First-principles data

| formula | symmetry | theory | formation energy per atom [eV/atom] |
|---|---|---|---|
| Sr3ZrO5 | P1 | r²SCAN | -3.27 |